First-principles data

Crystal & Symmetry & Method & Remark & Enthalpy of mixing ΔH$_{mix}$ from the R3m end members Cd$_{5}$STe$_{4}$ and Cd$_{5}$SeTe$_{4}$ [meV/atom] \\
\hline
Cd10SeSTe8 & Pm & PW91 & doubtful: it includes the strain energy of another functional's geometry & -0.401 \\